Computed values

crystal  space group  system  method  result  experiment
D022 NbNi3 (112)  -  slab: large  DFT (r2SCAN)  hydrogen adsorption energy calculated with the r²SCAN functional -0.80 eV; nitrogen adsorption energy calculated with the r²SCAN functional -0.80 eV; hydrogen adsorption energy minus nitrogen adsorption energy with the r2SCAN meta-GGA functional 0.00 eV  -
BiO2  C2/c  start: r²SCAN  GW (G0W0 from r²SCAN)  calculated E_gap 2.53 eV  optical gap = 2.0 eV (monoclinic, powder, UV-Vis diffuse reflectance)
GaSbO4  P2/c  -  DFT (r2SCAN)  theoretical density 6.69 g/cm^3; energy relative to competing phases 17 meV atom⁻¹; crystal binding energy relative to isolated atoms 4.57 eV per atom  GaSbO4 (tetragonal, P42/mnm): density = 6.57 g/cm³
TaNb11Si11B  Cm, No. 8  -  DFT (r2SCAN)  lowest optical phonon frequency at Γ 85 cm-1; maximum zone-center phonon frequency without the nonanalytic correction 507 cm-1  -